Computed values

Compound & System & Functional & Remark & Log10 of the uptake rate on TiN(100) over that on Al2O3 (250 °C) & Log10 of the uptake rate on TiN(100) over that on Al2O3 (400 °C) \\
\hline
bare TiN(100) versus amorphous Al2O3 with 7.2 OH per nm² & initial uptake of MoOCl4 after the inhibitor pyridine (100 Pa; a layer with a one-molecule gap in each cell wherever it stays), precursor at 10 Pa & transition-state theory on optB88-vdW//r²SCAN+rVV10 (no better than guessing on published processes) & r2SCAN+rVV10 missed its lab check on sticking probabilities; first steps on ideal surfaces, not a film's selectivity; one patch of a glass that a learned potential made; the slab has a lower form; this approach missed its lab check on selectivity; uptake on TiN(100) may be too high & 0.0 & 0.0 \\